Relaxed structures from a DFT study of Si on Hf's site near the interface of orthorhombic Hf0.5Zr0.5O2(100) on amorphous SiO2

They can include metastable forms and reference structures, such as a clean host or a free molecule. Learned potentials proposed many of the starting structures, and made any amorphous part.

A periodic cell (Hf24O174Si38Zr25, charge -1, net moment 1 μB), relaxed in r2SCAN:
261
Lattice="11.3069 0 0 0.0483 11.343 0 0 0 25.8547" pbc="T T T"
O 9.687 7.996 0.007
O 11.197 10.262 0.033
O 6.733 1.062 0.123
O 2.873 6.008 0.164
O 4.937 7.648 0.231
O 7.261 8.838 0.245
O 9.312 1.871 0.265
O 0.347 6.786 0.31
O 4.886 4.127 0.364
O 2.451 10.924 0.378
Zr 9.113 4.121 0.93
Zr 2.417 1.843 0.964
Hf 1.089 4.98 0.958
Hf 3.561 9.313 1.094
Zr 11.298 8.604 1.202
Hf 5.91 2.782 1.325
Zr 4.645 5.83 1.301
Zr 6.837 10.7 1.267
Hf 10.468 0.606 1.433
Hf 8.228 7.399 1.397
O 8.8 10.737 1.724
O 4.256 1.599 1.765
O 10.918 3.682 1.807
O 6.599 6.192 1.829
O 1.867 8.444 1.88
O 7.686 3.318 2.372
O 2.024 3.414 2.435
O 5.33 10.089 2.412
O 0.946 1.083 2.45
O 8.899 5.607 2.565
O 9.91 7.924 2.557
O 6.497 1.023 2.699
O 3.203 5.583 2.666
O 4.166 7.919 2.667
O 11.033 10.236 2.69
O 0.697 6.126 2.92
O 5.28 4.036 2.964
O 7.484 8.669 2.959
O 3.023 10.715 3.023
O 9.795 1.625 3.09
Zr 4.626 0.524 3.625
Zr 0.263 2.855 3.619
Zr 7.059 5.116 3.637
Zr 2.436 7.325 3.634
Zr 9.261 9.69 3.734
Hf 7.954 1.814 3.988
Hf 3.433 4.077 4.032
Hf 10.304 6.298 4.013
Hf 5.657 8.598 3.987
Hf 1.27 10.879 3.98
O 3.478 1.98 4.44
O 10.34 4.242 4.489
O 5.822 6.531 4.451
O 1.243 8.787 4.488
O 8.09 11.108 4.513
O 0.498 1.276 5.019
O 7.314 3.541 4.97
O 5.056 10.352 5.05
O 2.74 5.811 5.125
O 9.574 8.09 5.053
O 6.146 1.313 5.242
O 1.68 3.548 5.237
O 8.457 5.836 5.205
O 3.949 8.081 5.273
O 10.723 10.375 5.269
O 4.698 4.26 5.697
O 0.178 6.514 5.715
O 6.961 8.812 5.67
O 2.455 11.069 5.725
O 9.154 2 5.761
Zr 2.304 1.789 6.304
Zr 9.078 4.093 6.298
Zr 4.586 6.339 6.296
Zr 0.085 8.624 6.274
Zr 6.839 10.948 6.309
Hf 10.358 0.613 6.587
Hf 8.106 7.426 6.599
Hf 3.658 9.686 6.642
Hf 5.874 2.847 6.658
Hf 1.356 5.125 6.663
O 6.418 6.28 7.127
O 1.93 8.546 7.127
O 8.703 10.786 7.138
O 4.105 1.746 7.193
O 10.931 3.95 7.176
O 7.534 3.603 7.544
O 0.798 1.146 7.614
O 9.899 7.966 7.641
O 3.145 5.651 7.693
O 5.42 10.208 7.68
O 6.51 1.139 7.836
O 8.796 5.708 7.842
O 11.061 10.214 7.837
O 1.97 3.406 7.948
O 4.268 7.981 7.884
O 0.754 6.268 8.338
O 7.531 8.562 8.335
O 5.218 3.929 8.441
O 3.07 10.822 8.38
O 9.745 1.674 8.46
Zr 6.948 5.126 8.927
Zr 2.508 7.427 8.89
Zr 9.234 9.713 8.862
Zr 4.85 0.678 8.979
Zr 0.189 2.909 8.982
Hf 10.208 6.423 9.177
Hf 1.242 10.845 9.156
Hf 5.716 8.685 9.297
Hf 3.422 4.035 9.352
Si 8.426 1.626 9.486
O 5.689 6.575 9.688
O 1.229 8.79 9.662
O 10.3 4.365 9.824
O 8.238 0.008 9.882
O 3.474 1.962 9.936
O 0.608 1.214 10.151
O 9.626 8.163 10.232
O 2.708 5.83 10.265
O 5.167 10.44 10.257
O 8.443 6.008 10.393
O 10.703 10.386 10.387
O 1.57 3.55 10.631
O 3.896 8.194 10.572
O 6.016 1.436 10.739
O 7.157 3.884 10.659
O 7.07 8.998 10.928
O 9.178 2.151 10.961
O 11.33 6.567 11.017
O 4.551 4.266 11.106
O 2.281 10.858 11.155
Zr 0.149 8.662 11.447
Zr 2.219 1.579 11.515
Zr 8.964 4.304 11.483
Zr 4.462 6.382 11.458
Hf 10.107 0.412 11.725
Zr 6.706 11.028 11.7
Hf 8.241 7.587 11.829
Hf 1.225 5.272 11.86
Hf 5.898 3.047 12.125
O 6.395 6.418 12.156
O 1.83 8.25 12.321
Hf 3.379 9.499 12.308
O 10.839 3.983 12.51
O 8.5 11.171 12.528
O 0.309 1.501 12.676
O 2.984 5.847 12.853
O 9.896 8.205 12.893
O 3.525 1.096 12.979
O 8.77 5.826 12.991
O 11.009 10.341 12.99
O 5.153 10.436 13.106
O 6.154 1.287 13.249
O 4.625 7.765 13.206
O 1.906 3.333 13.275
O 7.494 3.78 13.314
Si 0.296 2.918 13.432
O 7.299 8.327 13.533
Si 6.123 7.267 13.578
O 4.563 3.492 13.654
Si 4.816 0.555 13.818
O 0.769 5.877 13.787
Si 10.343 9.283 14.038
Si 7.83 5.155 14.162
O 2.706 9.896 14.174
Si 2.248 6.156 14.335
Si 3.169 3.559 14.407
O 6.512 6.049 14.624
O 11.075 2.748 14.902
O 0.304 8.732 14.858
O 9.206 9.62 15.141
O 2.854 4.926 15.206
O 2.529 7.473 15.207
Si 1.882 8.962 15.183
O 4.73 0.686 15.45
O 2.842 2.392 15.496
O 8.723 5.018 15.505
O 0.372 0.322 15.98
Si 11.084 1.8 16.204
Si 4.076 1.859 16.388
O 9.54 7.38 16.487
O 9.523 1.612 16.587
O 5.039 3.174 16.569
Si 9.224 8.969 16.639
Si 9.426 5.79 16.746
O 1.799 9.583 16.704
O 10.82 5.032 17.087
Si 0.56 10.523 17.149
O 0.556 2.641 17.345
O 7.493 3.087 17.33
O 7.796 9.165 17.436
O 10.457 9.722 17.402
Si 6.034 3.591 17.769
O 3.651 1.424 17.9
Si 8.703 2.18 17.851
Si 11.089 3.819 18.142
O 8.637 5.582 18.128
O 6.095 5.167 18.173
O 0.818 0.011 18.509
O 8.097 0.926 18.655
O 9.732 3.101 18.714
Si 7.084 8.925 18.902
Si 7.341 5.818 19.023
O 5.568 2.749 19.07
O 5.469 9.068 19.186
O 7.319 7.392 19.312
Si 4.25 1.86 19.36
O 0.668 4.325 19.367
O 1.284 6.906 19.692
O 7.798 9.964 19.916
Si 8.452 0.071 19.974
Si 0.322 10.959 19.98
O 4.709 0.538 20.144
O 0.562 9.38 20.062
O 10.073 11.254 20.116
O 3.297 2.672 20.409
O 7.478 5.07 20.442
Si 1.167 5.444 20.386
O 3.091 8.737 20.412
Si 1.554 8.244 20.572
Si 4.698 8.798 20.612
O 2.637 5.112 20.936
O 1.003 0.441 21.142
O 7.963 0.915 21.234
O 5.083 4.379 21.214
Si 3.573 3.919 21.446
O 5.198 7.444 21.352
Si 4.694 0.165 21.726
Si 6.585 4.627 21.712
O 0.184 5.538 21.672
O 5.078 9.939 21.702
O 1.076 7.957 22.097
O 7.215 3.264 22.281
O 3.268 0.419 22.377
Si 7.24 1.667 22.431
Si 1.698 0.658 22.571
O 5.751 1.057 22.56
O 6.505 5.78 22.847
Si 0.459 6.639 22.839
Si 5.463 7.026 22.902
O 3.381 3.68 23.04
O 1.402 2.142 23.146
O 4.087 6.677 23.653
O 10.404 6.796 23.682
O 1.234 10.923 23.675
O 8.114 1.384 23.765
O 6.162 8.23 23.75
O 1.621 6.219 23.859
Si 2.511 2.854 24.142
Si 2.829 6.954 24.678
O 3.309 1.73 24.96
O 2.663 8.485 25.163
Si 7.939 1.897 25.266
Si 10.195 6.454 25.272
Si 5.871 8.678 25.262
Si 1.147 11.097 25.267
O 1.873 3.588 25.489
O 10.693 4.807 25.508
O 7.45 3.404 25.595
O 5.202 10.106 25.639
O 0.594 1.224 25.776
O 8.644 5.905 25.801

A periodic cell (Hf24O174Si38Zr25), relaxed in r2SCAN:
261
Lattice="11.3069 0 0 0.0483 11.343 0 0 0 25.8547" pbc="T T T"
O 9.705 7.986 0
O 11.199 10.262 0.048
O 2.893 5.999 0.133
O 6.753 1.064 0.172
O 4.96 7.651 0.213
O 7.285 8.841 0.232
O 9.328 1.876 0.265
O 0.372 6.788 0.295
O 4.904 4.119 0.361
O 2.463 10.906 0.358
Zr 9.132 4.114 0.922
Zr 2.428 1.834 0.962
Hf 1.112 4.988 0.955
Hf 3.573 9.275 1.014
Zr 11.308 8.596 1.197
Hf 5.92 2.78 1.332
Zr 4.654 5.825 1.283
Zr 6.844 10.677 1.275
Hf 10.478 0.609 1.432
Hf 8.241 7.393 1.379
O 8.81 10.753 1.739
O 4.26 1.607 1.786
O 10.945 3.693 1.815
O 6.607 6.203 1.822
O 1.883 8.462 1.869
O 7.697 3.311 2.359
O 5.309 10.088 2.387
O 0.951 1.083 2.458
O 2.048 3.397 2.47
O 3.183 5.591 2.633
O 8.914 5.608 2.565
O 4.174 7.912 2.643
O 9.911 7.926 2.552
O 11.048 10.235 2.698
O 6.486 1.014 2.764
O 0.709 6.164 2.918
O 7.487 8.704 2.931
O 5.281 4.07 2.955
O 9.815 1.638 3.094
O 3.018 10.757 3.054
Zr 4.598 0.512 3.625
Zr 0.285 2.856 3.619
Zr 7.074 5.122 3.622
Zr 2.439 7.348 3.619
Zr 9.286 9.685 3.715
Hf 5.651 8.599 3.944
Hf 7.973 1.806 3.989
Hf 3.442 4.106 4.018
Hf 10.321 6.315 4.008
Hf 1.264 10.895 3.994
O 3.58 2.021 4.518
O 10.386 4.268 4.488
O 5.839 6.552 4.45
O 1.254 8.808 4.5
O 8.147 11.098 4.53
O 7.311 3.532 4.91
O 0.544 1.293 5.04
O 5.094 10.352 5.037
O 2.773 5.838 5.112
O 9.6 8.1 5.06
O 8.479 5.837 5.199
O 1.722 3.559 5.258
O 3.963 8.123 5.269
O 10.732 10.399 5.298
O 6.276 1.269 5.423
O 7.003 8.816 5.635
O 9.216 2.034 5.728
O 4.724 4.309 5.699
O 0.204 6.54 5.722
O 2.492 11.111 5.738
Zr 2.355 1.808 6.332
Zr 9.144 4.092 6.266
Zr 4.612 6.395 6.289
Zr 0.11 8.642 6.297
Zr 6.913 10.828 6.277
Hf 10.372 0.642 6.596
Hf 5.848 2.906 6.613
Hf 8.16 7.42 6.598
Hf 1.395 5.159 6.662
Hf 3.694 9.747 6.66
O 6.457 6.303 7.134
O 1.962 8.598 7.14
O 4.206 1.717 7.238
O 10.984 4.006 7.183
O 8.703 10.888 7.235
O 7.516 3.678 7.398
O 0.769 1.203 7.626
O 3.173 5.71 7.69
O 9.905 8.011 7.668
O 5.464 10.355 7.696
O 8.845 5.712 7.829
O 4.316 8.051 7.867
O 11.054 10.255 7.857
O 2.03 3.428 7.957
O 6.737 1.383 8.228
O 0.776 6.31 8.345
O 7.532 8.635 8.262
O 9.569 1.921 8.441
O 5.241 3.959 8.437
O 3.068 10.873 8.402
Zr 6.996 5.117 8.869
Zr 2.539 7.47 8.895
Zr 9.233 9.738 8.912
Zr 0.207 2.935 8.978
Zr 4.843 0.726 9.1
Si 8.072 1.789 9.175
Hf 10.238 6.382 9.203
Hf 1.229 10.875 9.181
Hf 5.756 8.703 9.295
Hf 3.457 4.05 9.373
O 5.733 6.606 9.673
O 1.246 8.83 9.667
O 3.467 1.994 9.942
O 10.399 4.364 9.891
O 8.307 0.359 10.037
O 7.761 3.253 9.959
O 0.553 1.253 10.151
O 9.624 8.106 10.215
O 2.772 5.834 10.272
O 5.184 10.44 10.284
O 8.345 5.883 10.39
O 10.653 10.387 10.382
O 3.914 8.206 10.536
O 1.64 3.569 10.668
O 7.203 9.077 10.822
O 5.909 1.447 10.907
O 0.058 6.589 11.012
O 4.756 4.28 11.102
O 2.297 10.911 11.155
Zr 4.5 6.402 11.446
Zr 0.137 8.685 11.45
Zr 9.067 4.161 11.539
Zr 2.191 1.607 11.554
Hf 9.997 0.453 11.764
Hf 8.262 7.561 11.796
Zr 6.73 11.029 11.766
O 9.221 2.262 11.877
Hf 1.268 5.324 11.897
O 6.416 6.503 12.143
O 1.842 8.252 12.285
Hf 3.374 9.504 12.28
Hf 5.711 2.948 12.385
O 10.94 4.091 12.527
O 8.487 10.988 12.591
O 0.379 1.495 12.676
O 3.645 1.24 12.943
O 3.063 5.844 12.894
O 9.9 8.2 12.878
O 8.787 5.816 12.983
O 11.002 10.355 12.972
O 5.114 10.45 13.115
O 7.293 3.93 13.183
O 4.623 7.84 13.153
Si 0.27 2.915 13.423
O 1.884 3.365 13.352
O 7.297 8.439 13.437
O 6.191 1.246 13.457
Si 6.125 7.382 13.543
O 4.495 3.546 13.825
O 0.817 5.992 13.778
Si 4.791 0.526 13.89
Si 10.335 9.296 14.022
Si 7.764 5.231 14.117
O 2.678 9.967 14.122
Si 2.289 6.219 14.354
Si 3.067 3.591 14.538
O 6.501 6.185 14.607
O 0.312 8.749 14.828
O 10.973 2.726 14.862
O 9.198 9.602 15.133
O 2.594 7.559 15.18
Si 1.883 9.023 15.155
O 2.782 4.983 15.292
O 4.592 0.635 15.505
O 8.618 4.982 15.468
O 2.751 2.397 15.585
O 0.294 0.311 15.954
Si 11.003 1.789 16.177
O 9.493 7.342 16.433
Si 3.986 1.824 16.457
O 9.453 1.599 16.585
O 4.977 3.118 16.613
Si 9.211 8.935 16.624
Si 9.354 5.755 16.702
O 1.797 9.638 16.674
O 10.748 4.997 17.032
Si 0.522 10.526 17.133
O 0.495 2.63 17.304
O 7.435 3.047 17.365
O 7.787 9.135 17.427
O 10.452 9.671 17.39
Si 5.979 3.548 17.808
Si 8.663 2.157 17.873
O 3.574 1.391 17.966
Si 11.043 3.81 18.112
O 8.571 5.551 18.084
O 6.032 5.128 18.19
O 0.762 0.027 18.488
O 8.092 0.896 18.69
O 9.7 3.091 18.714
Si 7.085 8.896 18.898
Si 7.297 5.785 19.01
O 5.519 2.707 19.109
O 5.476 9.068 19.189
O 0.645 4.339 19.312
O 7.292 7.357 19.299
Si 4.204 1.82 19.415
O 1.294 6.902 19.672
O 7.826 9.912 19.915
Si 8.454 0.028 19.998
O 0.595 9.383 20.034
Si 0.323 10.957 19.974
O 4.671 0.494 20.182
O 10.077 11.233 20.16
O 7.461 5.027 20.422
Si 1.158 5.435 20.351
O 3.108 8.717 20.421
O 3.267 2.632 20.473
Si 1.567 8.236 20.556
Si 4.714 8.781 20.615
O 2.62 5.087 20.913
O 1.028 0.438 21.126
O 5.068 4.359 21.229
O 7.938 0.845 21.266
O 5.224 7.42 21.337
Si 3.555 3.911 21.463
O 0.175 5.532 21.64
Si 6.582 4.589 21.703
O 5.094 9.904 21.727
Si 4.686 0.124 21.762
O 1.071 7.95 22.078
O 7.212 3.224 22.269
O 3.263 0.357 22.431
Si 7.226 1.629 22.444
Si 1.695 0.637 22.57
O 5.732 1.036 22.589
O 6.525 5.746 22.838
Si 0.46 6.627 22.809
Si 5.493 6.999 22.882
O 3.364 3.703 23.063
O 1.414 2.122 23.158
O 4.11 6.663 23.632
O 10.414 6.781 23.671
O 6.202 8.197 23.736
O 1.195 10.913 23.672
O 8.1 1.358 23.784
O 1.629 6.202 23.826
Si 2.513 2.848 24.149
Si 2.842 6.928 24.635
O 3.325 1.734 24.975
O 2.68 8.461 25.129
Si 5.903 8.671 25.233
Si 7.945 1.891 25.276
Si 10.213 6.446 25.259
Si 1.144 11.091 25.262
O 1.877 3.575 25.509
O 10.715 4.805 25.511
O 7.459 3.4 25.596
O 5.23 10.099 25.607
O 0.605 1.218 25.784
O 8.66 5.898 25.797

A periodic cell (Hf24O174Si38Zr25), relaxed in r2SCAN:
261
Lattice="11.3069 0 0 0.0483 11.343 0 0 0 25.8547" pbc="T T T"
O 9.671 7.95 0
O 11.184 10.234 0.024
O 6.726 1.024 0.167
O 2.865 5.977 0.151
O 4.936 7.617 0.219
O 7.253 8.8 0.242
O 9.299 1.845 0.28
O 0.334 6.743 0.309
O 4.86 4.069 0.419
O 2.439 10.891 0.368
Zr 2.414 1.808 0.948
Zr 9.106 4.082 0.947
Hf 1.086 4.941 0.946
Hf 3.541 9.267 1.058
Zr 11.283 8.568 1.181
Zr 4.631 5.807 1.289
Zr 6.825 10.645 1.275
Hf 10.459 0.57 1.429
Hf 5.905 2.734 1.37
Hf 8.215 7.353 1.39
O 8.793 10.695 1.736
O 4.248 1.544 1.777
O 10.913 3.648 1.824
O 6.584 6.147 1.859
O 1.846 8.414 1.885
O 7.688 3.268 2.448
O 2.022 3.368 2.445
O 5.303 10.036 2.398
O 0.934 1.043 2.453
O 9.899 7.88 2.548
O 8.886 5.562 2.576
O 4.142 7.862 2.643
O 3.201 5.539 2.663
O 11.027 10.191 2.685
O 6.485 0.965 2.753
O 0.696 6.086 2.928
O 7.467 8.644 2.94
O 5.289 3.968 3.021
O 3.007 10.675 3.016
O 9.782 1.571 3.095
Zr 4.594 0.471 3.612
Zr 0.26 2.814 3.611
Zr 2.407 7.286 3.628
Zr 7.054 5.057 3.657
Zr 9.255 9.646 3.708
Hf 5.623 8.529 3.94
Hf 7.953 1.758 4.036
Hf 3.428 4.042 4.03
Hf 10.298 6.259 4.01
Hf 1.265 10.825 3.967
O 3.501 1.948 4.458
O 10.342 4.208 4.513
O 5.814 6.478 4.461
O 1.222 8.753 4.503
O 8.095 11.04 4.558
O 0.541 1.236 5.02
O 9.547 8.043 5.047
O 5.044 10.284 5.017
O 7.289 3.498 5.102
O 2.747 5.774 5.13
O 1.676 3.516 5.233
O 8.47 5.767 5.211
O 6.174 1.225 5.343
O 3.932 8.042 5.259
O 10.685 10.334 5.284
O 6.958 8.752 5.622
O 9.263 1.991 5.686
O 4.675 4.2 5.733
O 0.171 6.488 5.712
O 2.469 11.053 5.707
Zr 2.336 1.782 6.298
Zr 9.127 4.015 6.303
Zr 4.579 6.308 6.304
Zr 11.339 8.572 6.293
Zr 6.763 10.777 6.252
Hf 10.477 0.616 6.556
Hf 8.092 7.338 6.584
Hf 3.598 9.644 6.631
Hf 5.846 2.817 6.692
Hf 1.372 5.107 6.668
O 6.426 6.181 7.119
O 1.888 8.527 7.12
O 4.152 1.689 7.189
O 10.952 3.956 7.173
O 8.573 11.276 7.268
O 0.858 1.104 7.624
O 9.829 7.895 7.645
O 7.763 3.014 7.75
O 3.152 5.627 7.712
O 5.337 10.201 7.656
O 10.918 10.216 7.838
O 1.976 3.392 7.931
O 8.733 5.561 7.853
O 4.259 7.941 7.86
O 6.489 1.066 7.982
O 7.491 8.709 8.16
O 0.747 6.255 8.333
Si 8.149 1.297 8.373
O 9.786 1.714 8.372
O 5.278 3.897 8.428
O 3.01 10.778 8.393
Zr 2.481 7.441 8.902
Zr 0.166 2.928 9.005
Zr 6.952 5.106 9.041
Zr 9.126 9.731 8.988
Zr 4.705 0.645 9.063
Hf 10.195 6.377 9.198
Hf 1.161 10.867 9.167
Hf 5.705 8.696 9.258
Hf 3.41 4.054 9.353
O 1.199 8.822 9.637
O 8.178 0.244 9.717
O 5.759 6.601 9.669
O 3.385 1.981 9.879
O 10.3 4.346 9.851
O 0.53 1.25 10.176
O 9.659 8.17 10.199
O 2.718 5.855 10.261
O 5.138 10.396 10.271
O 8.438 6.029 10.395
O 10.639 10.427 10.381
O 3.906 8.193 10.512
O 1.591 3.594 10.631
O 7.184 3.845 10.647
O 5.848 1.456 10.729
O 7.243 9.094 10.705
O 0.032 6.601 10.998
O 4.579 4.307 11.063
O 2.264 10.91 11.125
Zr 0.145 8.726 11.45
Zr 2.193 1.619 11.546
Zr 4.456 6.414 11.454
O 9.223 2.308 11.577
Zr 8.994 4.26 11.594
Zr 6.723 11.111 11.626
Hf 10.082 0.549 11.719
Hf 8.269 7.63 11.807
Hf 1.241 5.341 11.897
Hf 5.909 3.081 12.134
O 6.391 6.52 12.127
O 1.851 8.293 12.265
Hf 3.393 9.555 12.29
O 8.504 11.057 12.394
O 10.926 4.114 12.559
O 0.381 1.555 12.7
O 3.571 1.165 12.939
O 3.034 5.898 12.867
O 9.913 8.26 12.874
O 8.764 5.914 13.024
O 11.004 10.421 12.984
O 4.613 7.871 13.15
O 5.176 10.5 13.054
O 6.214 1.33 13.227
O 1.933 3.408 13.296
O 7.41 3.921 13.343
Si 0.322 2.979 13.447
O 7.272 8.485 13.398
Si 6.118 7.405 13.529
O 4.58 3.553 13.641
Si 4.859 0.608 13.787
O 0.822 5.993 13.803
Si 10.354 9.351 14.025
O 2.71 9.964 14.13
Si 7.791 5.279 14.185
Si 3.197 3.622 14.419
Si 2.303 6.228 14.356
O 6.509 6.242 14.619
O 0.328 8.787 14.823
O 11.054 2.787 14.896
O 9.207 9.633 15.134
O 2.898 4.992 15.222
O 2.592 7.561 15.196
Si 1.9 9.031 15.161
O 4.758 0.735 15.414
O 2.87 2.441 15.49
O 8.657 5.088 15.535
O 0.371 0.354 15.961
Si 11.076 1.828 16.192
Si 4.103 1.893 16.375
O 9.564 7.408 16.498
O 9.522 1.63 16.59
O 5.065 3.206 16.567
Si 9.236 8.993 16.641
O 1.82 9.644 16.679
Si 9.421 5.822 16.765
O 10.81 5.038 17.066
Si 0.569 10.563 17.135
O 0.565 2.661 17.325
O 7.51 3.116 17.348
O 7.808 9.179 17.442
O 10.472 9.754 17.387
Si 6.05 3.615 17.781
O 3.671 1.438 17.878
Si 8.713 2.2 17.862
Si 11.099 3.835 18.128
O 6.111 5.189 18.189
O 8.662 5.615 18.163
O 0.823 0.035 18.504
O 8.099 0.952 18.669
O 9.753 3.114 18.72
Si 7.085 8.938 18.904
Si 7.354 5.84 19.044
O 5.571 2.762 19.07
O 5.465 9.065 19.176
Si 4.255 1.865 19.348
O 0.699 4.339 19.337
O 7.33 7.413 19.336
O 1.304 6.91 19.691
O 7.779 9.989 19.919
Si 8.454 0.084 19.978
O 0.569 9.383 20.047
Si 0.323 10.961 19.966
O 4.7 0.535 20.128
O 10.074 11.246 20.104
O 3.299 2.669 20.403
Si 1.181 5.445 20.374
O 3.089 8.748 20.433
O 7.485 5.079 20.458
Si 1.554 8.248 20.574
Si 4.699 8.798 20.604
O 2.64 5.109 20.951
O 1.001 0.436 21.136
O 5.089 4.366 21.224
O 7.989 0.922 21.255
O 5.192 7.438 21.342
Si 3.577 3.91 21.444
O 0.178 5.529 21.648
Si 4.694 0.161 21.708
Si 6.591 4.622 21.719
O 5.095 9.939 21.692
O 1.054 7.951 22.096
O 7.228 3.267 22.301
O 3.27 0.398 22.376
Si 7.238 1.668 22.434
O 5.744 1.068 22.539
Si 1.699 0.637 22.561
Si 0.443 6.621 22.821
O 6.499 5.774 22.857
Si 5.455 7.015 22.886
O 3.383 3.662 23.042
O 1.402 2.116 23.153
O 4.078 6.665 23.643
O 10.391 6.747 23.679
O 6.153 8.22 23.737
O 1.228 10.9 23.666
O 8.081 1.371 23.789
O 1.604 6.195 23.847
Si 2.514 2.83 24.133
Si 2.816 6.92 24.658
O 3.312 1.708 24.965
O 2.645 8.448 25.163
Si 5.867 8.651 25.247
Si 7.916 1.866 25.291
Si 10.181 6.407 25.265
Si 1.133 11.071 25.253
O 1.868 3.557 25.489
O 10.677 4.76 25.522
O 5.197 10.075 25.637
O 7.421 3.367 25.658
O 0.585 1.195 25.779
O 8.63 5.857 25.809
